First-principles data

gas-phase dissociation Zn(SiMe3)2⁻ → Zn(SiMe3) + SiMe3⁻ / ωB97M-V//ωB97X-D3(BJ) (remark: not checked against measurements) / fragmentation energy at 0 K: 1.94 eV
bilayer of α-In2Se3-type In2S3 (fourfold side down) on α-In2Se3-type In2S3 (fourfold side up) sliding from AcBbA BcCaB to AcBbA CaAbC stacking, site order: bottom to top, uppercase = anion / LDA (remark: not checked against measurements) / monolayer (1L) 2D stiffness C11: 82.9 N/m / monolayer (1L) 2D stiffness C12: 33.3 N/m
reactant complex of the gas-phase oxidative addition CoCp(CO) + H2O → CoHCp(OH)(CO), multiplicity = 3 / ωB97X-D3(BJ) / entropy relative to the separated reactants at 298 K and 1 bar: -116.5 J/(mol K) / Hirshfeld fragment charge (first reactant): -0.17 e / summed atomic spin populations Σρ_spin of the reactant 1 fragment: 1.95
amorphous InGaO_x (In/Ga = 1/5), O atom (bonded to 1 In and 2 Ga; 3.10 Å from the defect) at an O vacancy holding one H (charge +1; as H on metal; the missing O was bonded to 3 Ga; nearest metals Ga at 1.8 Å, Ga at 2.2 Å, Ga at 2.3 Å, Ga at 2.8 Å and Ga at 3.4 Å) / r2SCAN (remark: such values missed their lab check; a learned potential made the glass) / ¹⁷O quadrupole coupling constant (C_Q): 5.32 MHz / EFG asymmetry parameter η: 0.28
organosilicate glass (SiCOH) with one methyl group to each Si (modelled as Si22C22O33H66), reaction Si-O + HBr → Si-Br + H-O of one molecule with one Si-O bond, at one 1.63 Å bond picked as typical, with the attacked Si bonded to 3 O and 1 C, and the leaving O to 2 Si at an angle of 148° to the bond / rev-vdW-DF2 on r2SCAN+rVV10 geometries (remark: the same calculation in r2SCAN+rVV10 missed its lab check on reaction energies; the glass is a bond-switching model) / ΔE_rxn (vs. free molecule + empty glass, negative = favourable): 0.51 eV
C2H4_ad on the NiAl(110) facet terminated by both Al and Ni and already bearing CN at a surface density of 4.3 nm⁻², slab cell with a surface area of 0.94 nm² / rev-vdW-DF2 (remark: the search may have missed a lower arrangement of the layer) / Bader charge on the adsorbate (net): -0.17 e / change in surface work function after adsorption: -0.11 eV / maximum harmonic vibrational wavenumber of the adsorbate: 3114 1/cm
the gas-phase dissociative ionization e⁻ + SnCl(NH2) → SnCl + NH2⁺ + 2 e⁻ / B2GP-PLYP-D3(BJ)//ωB97X-D3(BJ) (remark: not checked against measurements) / thermodynamic energy threshold E_thr at 0 K: 14.34 eV
wurtzite aluminum nitride (P63mc), Al-site Ru (Ru_Al), growth conditions chosen to minimise the dopant's formation energy, chemical potentials of 0 eV (Ru) and -2.23 eV (Al) referenced to the elements / r2SCAN with HSE06 band edges (remark: an unsure finite-size correction; not checked against measurements) / E_form at the VBM (q = +3): 0.27 eV / E_form at the VBM (q = -3): 18.20 eV / E_form at the VBM (q = -4): 24.40 eV
gas-phase dissociation c-C4H3F5 → C4H2F5 (SMILES FC1[CH]C(F)(F)C1(F)F) + H, parent molecule: 1,1,2,2,3-pentafluorocyclobutane / r2SCAN-D4//ωB97X-D3(BJ) (remark: not checked against measurements) / D_0: 4.15 eV
CH3CH2CH2C adsorbed on the Rh(211) surface / rev-vdW-DF2 / Bader charge on the adsorbate (net): -0.30 e / change in work function due to adsorption of one adsorbate per 1.07 nm²: -0.54 eV / maximum harmonic vibrational wavenumber of the adsorbate: 3015 1/cm
CoSi2 (Fm-3m), free-standing 0.71 nm thick (100) film, 5 atomic layers, both faces Si-terminated, with 7.1 O atoms/nm² adsorbed in an ordered layer on the top face, 300 K, current along [001] / PBEsol on rescaled r2SCAN geometries (remark: not checked against measurements) / ballistic conductance normalised to width: 5.89 G₀/nm / G_ballistic/A: 0.645 ×10¹⁵ S/m² / conductance per unit cross section relative to bulk in the ballistic limit: 0.800 / ratio of electrical conductivity to that of the bulk for a common constant relaxation time: 0.472 / ballistic conductance relative to the clean film along the same crystal direction: 0.789
splitting of surface-bound SiH2Cl2 into surface-bound SiHCl2 and H on the Co/Si-terminated (100) face of CoSi already carrying 8.5 adsorbed chlorine atoms per square nanometer, slab cell with a surface area of 1.17 nm² / RPBE//rev-vdW-DF2 (remark: not checked against measurements; the surface itself rearranges; it may split as it lands; the layer rearranges into a higher form than its reference, and a lower one may exist; the products may have a lower form, or attract) / reaction energy with each species adsorbed separately: 2.20 eV
InAs (F-43m) with a substitutional tellurium concentration of 1.1×10²¹ cm⁻³ (6.25% of the arsenic sublattice), non-SOC calculation, ordered array of charge-neutral dopants, undoped r2SCAN+rVV10 cell parameters / HSE06 on r2SCAN geometries (remark: this method missed its lab check; the sampled k-points may miss some valleys) / shift of the absorption edge to higher energy in the dopant-free host with the same number of extra electrons in jellium: 1.578 eV / m*_opt (undoped host + jellium, same electron concentration): 0.248 m_e / unscreened Drude plasma energy with the dopants replaced by jellium at the same free-electron density: 2.49 eV
amorphous InZnO_x (In/Zn = 2/1), Zn atom (bonded to 4 O at 1.91 to 2.13 Å), melt-quench model no. 2, without defects / HSE06 on r2SCAN geometries (remark: such values missed their lab check; a learned potential made the glass) / nuclear quadrupole coupling constant C_Q of ⁶⁷Zn: 25.4 MHz
monoclinic Al8Mo3 (C2/m), off-stoichiometric, +0.2 at.% Al, cell angle beta = 101 deg / r2SCAN + dilute-defect thermodynamics (remark: this method missed its lab check on diffusion in compounds) / effective diffusion activation energy along [100] at 300 °C, Al vacancy mechanism, sum of formation and migration energies: 3.86 eV / effective activation energy for Al interstitial-mediated diffusion along the a axis at 300 °C (formation + migration): 4.74 eV
an antiparallel bilayer of MoSi2N4 sliding from AbBcBbA BaAcAaB to AbBcBbA CbBaBbC stacking, sites lettered from the bottom, anions in capitals / r2SCAN+rVV10 / lattice constant a (taken from the isolated layer and kept fixed): 2.891 Å
amorphous In-Ga-Zn-O (In:Ga:Zn = 2:1:2), O atom (bonded to 3 In and 1 Ga; 3.43 Å from the defect) at an O vacancy (charge +2; the missing O was bonded to 1 In and 2 Ga; nearest metals Ga at 2.6 Å, In at 2.7 Å, Ga at 2.8 Å, Zn at 3.3 Å and Ga at 3.3 Å) / r2SCAN (remark: such values missed their lab check; a learned potential made the glass) / ¹⁷O quadrupole coupling constant (C_Q): -4.24 MHz / EFG asymmetry parameter η: 0.21
cubic NaCl (sodium chloride) (Fm-3m), (210)-oriented surface, 16.3 Å slab model cleaved across an interlayer gap of 1.25 Å, relaxed with (1×1) periodicity, each face ending in Na and Cl, Na atom 2.44 Å deeper than the atom nearest the vacuum / r2SCAN / z − z_bulk (z along the outward surface normal): 0.11 Å / displacement parallel to the surface from the ideal bulk site: 0.02 Å / net Bader charge: 0.88 e / minimum Na-Cl distance: 2.728 Å
otherwise clean Si(001)-2×1, with one Sb atom as the first atom's partner in its dimer, reaction Cl* + H* → HCl(g) (recombinative desorption) at neighbouring atoms of two dimers in one row (Si-Cl and Si-H), 2.36 nm² cell / rev-vdW-DF2//r2SCAN+rVV10 (remark: r2SCAN+rVV10 missed its lab check on barriers; the saddle may be that of another motion) / E_act: 2.43 eV / backward barrier from an intermediate: 0.11 eV / overall kinetic barrier for reaction and desorption (largest cumulative climb between any state and a later one): 2.73 eV
one H atom captured by and sitting in an O vacancy of amorphous InGaZnO4, chemical potentials from (1/2)O2 and (1/2)H2, EF at the CB edge, mean value for 3 sites with 1 Ga/2 Zn coordination / HSE06 (remark: a learned potential made the glass; not checked against measurements) / ΔEf (charge +1): 2.71 eV
amorphous In2O3, reaction In-O + HF → In-F + H-O of one molecule with one In-O bond, at one 2.08 Å bond picked for a low transition state, with the attacked In bonded to 5 O, and the leaving O to 3 In at angles of 118° and 119° to the bond / r2SCAN+rVV10 (remark: this method missed its lab check on reaction energies; a learned potential made the glass; other bonds change too; the search is unsure in glasses with a metal; the molecule falls apart with no barrier; the attacked bond doesn't fully break; the energy may include a settling of the glass) / free energy change of the reaction at 25 °C with every gaseous species at 1 bar: -0.55 eV / free energy change of the reaction at 400 °C with every gaseous species at 1 bar: 0.05 eV / free energy change of the reaction at 900 °C with every gaseous species at 1 bar: 0.82 eV
cubic InAs (indium arsenide) (F-43m), glide on (111) with slip vector 1/6[11-2], glide set, ε∥ = −2% (biaxial, in the slip plane, tension positive) / HSE06 on r2SCAN geometries (remark: not checked against measurements; the cell has little or no gap) / unstable stacking fault energy γ_usf with relaxation only normal to the slip plane: 1128 mJ/m² / γ-surface energy at the full slip vector, atoms relaxed only perpendicular to the slip plane: 26.9 mJ/m²
CH2C(N)CH2O* + O* → CH2C(N)CHO* + OH* on Cu(111) / harmonic transition-state theory on rev-vdW-DF2 (remark: this method missed its lab check on barriers) / common logarithm of the rate constant of the forward reaction in s⁻¹ per site, at 200 °C and unit coverages: 3.7 / common logarithm of the rate constant of the forward reaction in s⁻¹ per site, at 300 °C and unit coverages: 5.3 / common logarithm of the rate constant of the forward reaction in s⁻¹ per site, at 400 °C and unit coverages: 6.4 / log10 kb (s⁻¹ per site, unit coverages) at 300 °C: -0.7
bare Ru(0001), reaction HfCp(NMe2)3 → C11H22HfN3* + H* (by C-H scission; HfCp(NMe2)3 = (cyclopentadienyl)tris(dimethylamido)hafnium) at a full inhibitor layer of benzaldehyde (bound by benzaldehyde → C7H5O* + ½ H2; 2.5 per nm²), less one molecule per cell,, 1.57 nm² cell / rev-vdW-DF2//r2SCAN+rVV10 (remark: not checked against measurements; an unconfirmed saddle) / apparent activation energy relative to the separated reactants: -0.25 eV / reaction barrier from the adsorbed state: 0.73 eV / ΔETS, inhibited minus uninhibited surface, each at its best site: 2.08 eV